First-principles data

Ti₂MnB₂ [Cmmm]
functional: PBEsol
remark: without LO-TO splitting
ω_max(Γ): 811 1/cm